First-principles data

F on O's site in Al4B6O15 (space group R3) (site 9b at 0.17 0.8 0.9) was studied in r2SCAN with HSE06 band edges, where its emission FWHM at 300 K for hole capture in charge state -1 equals 1.11 eV. Ti vacancy in Ba2TiO4 (space group P21/c) was studied in r2SCAN with HSE06 band edges (remark: further charges may be stable), where its number of unpaired electrons in the +3 charge state equals 1, its number of unpaired electrons in the +2 charge state equals 0.00, its number of unpaired electrons in the +1 charge state equals 1, its number of unpaired electrons in the 0 charge state equals 0.00, its number of unpaired electrons in the -2 charge state equals 0.00 and its number of unpaired electrons in the -3 charge state equals 1. A (311) slab of ZrAuIn (space group F-43m) (Au termination above Zr, from the bulk band edges) was studied in r2SCAN, where its CBM depth below vacuum equals 3.4 eV. Within r2SCAN+rVV10 with HSE06 band edges, interstitial Ti in zinc-blende CdTe (space group F-43m) (remark: further charges may be stable) is found to have an E_ZPL (hole capture, initial charge +1) of 0.97 eV, a Franck-Condon shift d_FC for capture of a hole by a center of charge +1 of 0.20 eV, a mean phonon energy E_ph for capture of a hole by the +1 charge state of 15 meV, a Huang–Rhys factor S (lower bound, hole capture, q = +1) of 13.2, a classical barrier for nonradiative hole capture in charge state +1 of 0.74 eV and a PL peak position for radiative hole capture by the +1 charge state of 0.77 eV.